Formula, Case, Functional, Remark, Result
In_Hf point defect close to the interface of amorphous HfO2 on amorphous InGa3Zn2O8, "0.6 Å into the amorphous HfO2 from interface 2, at a site bonded to 6 O", HISS, one site in one model; a metastable level in HSE06; the same calculation in HSE06 missed its lab check, transition level above valence band of amorphous InGa3Zn2O8 (0/-1) 1.37 eV
interstitial O atom in the vicinity of the a-Al2O3/a-InGa3Zn2O8 interface, "0.8 Å into the amorphous InGa3Zn2O8 from interface 1, bonded to 1 O + 1 Zn at charge +1, bonded to 1 Al + 1 Ga + 1 Zn at charge -2", HISS, one site in one model; includes a wider rearrangement of the stack; the defect moves or rebonds away from this site; not converged with the cell's size; its depth differs with its charge; the same calculation in HSE06 missed its lab check, transition level above valence band of amorphous InGa3Zn2O8 (0/-2) 2.62 eV